## LiFe2Pd2 (I4/mmm)
r2SCAN meta-GGA results
largest site-resolved magnetic moment: 3.18 Bohr magnetons
μ$_{0M}$: 1.19 T
magnitude of the spin polarisation of the Fermi-level density of states: 74 %
energetic preference for ferromagnetism over the lowest-lying alternative ordering: 20 meV per magnetic atom